crystal & symmetry & system & method & relative change in the (001) interplanar spacing [%] \\
\hline
rutile GeO2 & P42/mnm & +3% biaxial strain in the (001) plane & DFT-PBEsol & -1.648 \\
AlScN$_{2}$ & P4/nmm & +2.4% biaxial strain in the (001) plane & DFT-r2SCAN & -1.462 \\